Within EAM (force field), the Fe-Pt-Ni compound FePt3Ni12 (space group P4/mmm) is found to have a compression modulus of 197 GPa.

the Mg-La-Zr compound Mg3LaZr2 (space group P4/mmm) was studied in PBEsol, where its compression modulus equals 55 GPa.